Calculated properties

C8H6N2S6 in No. 14 was studied in r2SCAN, where its CBM effective mass equals 1.03 m_0.

Mg2MoO4 in No. 15 was studied in PBEsol, where its CBM effective mass equals 1.03 m_0.

Cd5HgS3Te3 in No. 8 (+1.6% isotropic strain within the (001) plane) was studied in HLE17, where its CBM effective mass equals 0.14 m_0.

C18H8N4O2 in No. 12 (pressurized to 2 GPa) was studied in r2SCAN+D3(BJ) (remark: doubtful), where its CBM effective mass equals 1.30 m_0.

Within MS-B86bl, CaMgPH in R-3m is found to have a CBM effective mass of 0.49 m_0.

AgCd2SbSe4 in No. 8 was studied in mBJ (remark: doubtful), where its CBM effective mass equals 0.72 m_0.

Within LDA, RbK2Cu3Bi2 in R-3m (remark: doubtful) is found to have a CBM effective mass of 0.20 m_0.

Within HSE06, CoO2Rb in No. 194 is found to have a CBM effective mass of 1.24 m_0.

C4H5N2O3P in No. 14 (pressurized to 1 GPa) was studied in r2SCAN+D3(BJ), where its CBM effective mass equals 2.48 m_0.

Within PBEsol, TlI-type SSn (+2% biaxial (010) strain at constant perpendicular cell length) (remark: doubtful) is found to have a CBM effective mass of 0.19 m_0. When unstrained SSn (Pnma) is measured, the electron mass is 0.45 m_e (density-of-states, approximate).

AlAsHf2Ni2 in No. 122 (+2% [001] uniaxial strain, lateral dimensions fixed) was studied in HSE06 (remark: doubtful), where its CBM effective mass equals 0.42 m_0.

Within r2SCAN+D4, C20H16Br2 in No. 2 (pressurized to 3 GPa) is found to have a CBM effective mass of 1.24 m_0.